Computed values

Q: What does PBEsol give for chalcopyrite cadmium germanium arsenide(110) surface (I-42d, no. 122) (6.3 Å thick layer)?
A: The electron affinity is 4.78 eV.

Task: estimate the r2SCAN result for a 2D sheet of GST124 (remark: doubtful).
Answer: electron affinity 4.80 eV

Q: What does WC give for 2H-silicon carbide(11-20) surface (P6_3mc, no. 186) (slab thickness 4.6 Å, H-passivated)?
A: The electron affinity is 1.90 eV.

Task: estimate the PBE result for the (010) surface of SiO2 (Pna21) (7.0 Å film).
Answer: electron affinity 4.37 eV
In the lab, SiO2 (phase not stated) shows an electron affinity of 0.9 eV.

Q: What does PBEsol give for CdZnTe2(11-20) surface (R3m, no. 160) (9.0 Å thick layer)?
A: The electron affinity is 3.80 eV.

Task: estimate the r²SCAN+rVV10 result for a 2D sheet of Sb2SSeTe (R3m, no. 160) (number of layers: 1) (remark: doubtful).
Answer: electron affinity 4.46 eV

Task: estimate the LDA result for the (010) surface of InSc2N3 (Immm) (6.8 Å film).
Answer: electron affinity 3.38 eV

Q: What does PBE give for lanthanum yttrium oxide(11-20) surface (P3m1, no. 156) (7.6 Å thick layer)?
A: The electron affinity is 1.33 eV.